Crystal & Symmetry & Case & Functional & Result \\
\hline
orthorhombic CoNiInSb & Pmma, no. 51 & - & vdW-DF-cx & density of states within about 0.4 eV of the Fermi level 0.729 states/eV per atom; spin polarisation near the Fermi level -31.09 %; largest spin moment on one atom 0.714 μB \\
Hf2TiPt2Ni2As4 & Pm & Pd substituting for Ni (9-fold site), 1 in 6 & DFT (PBEsol) & density of states within about 0.4 eV of the Fermi level 0.363 states/eV per atom \\
tetragonal Mg$_{3}$Pt$_{12}$Ge & P4/mmm, no. 123 & neutral Mg-on-Pt antisite defect ($\mathrm{Mg_{Pt}}$) (site 3 of 5), supercell of 32 atoms & DFT (PBEsol) & density of states within about 0.4 eV of the Fermi level 0.629 states/eV per atom \\
Heusler ScNi$_{2}$Ga & - & Hf incorporated on the Sc sublattice ($\mathrm{Hf_{Sc}}$), 1 of 8 replaced & r2SCAN+rVV10 & density of states within about 0.4 eV of the Fermi level 0.621 states/eV per atom \\